Calculated properties

According to MACE-MPA-0 (machine-learned potential), Ag2HfSSe2 (C2/m) has a volume per atom of 24.4 Å³/atom. At the CHGNet 0.3.0 (machine-learned potential) level, barium scandium calcium oxide (Ba3ScCa2O9) (P-3m1) shows a volume per atom of 16.8 Å³/atom. At the DFT-PBEsol level, the Co-Pt-Ni compound Co4PtNi4 (I4/mmm) (+1.2% uniaxial strain along [100]) shows a volume per atom of 11.0 Å³/atom. At the DFT-PBEsol level, Mg3HgTeSe3 (Ima2) shows a volume per atom of 28.4 Å³/atom. At the DFT-r2SCAN level, barium lead hafnium oxide (BaPbHf2O6) (Fm-3m) shows a volume per atom of 14.3 Å³/atom. At the SevenNet-l3i5 (machine-learned potential) level, Pb7S5Se2 (R-3m) (at 6 GPa) shows a volume per atom of 25.4 Å³/atom. At the DFT (LDA) level, TiBr2Cl (Ama2) shows a volume per atom of 23.2 Å³/atom. At the r2SCAN+D3(BJ) level, Nb2ZrSe4Te2 (P-3m1) shows a volume per atom of 24.8 Å³/atom. At the DFT-PBEsol level, the Cu-Mo compound CuMo7 (P4/mmm) shows a volume per atom of 14.9 Å³/atom. At the rev-vdW-DF2 level, Hf4TiSe5Te5 (P3m1) (+1.5% uniaxial strain along [1-100]) shows a volume per atom of 26.9 Å³/atom. At the DFT-r2SCAN level, the Pt-Zn-Ag compound PtZn7Ag (Fmm2) shows a volume per atom of 14.4 Å³/atom. According to OFR2, tungsten carbide (W4C3) (R-3m) has a volume per atom of 11.3 Å³/atom.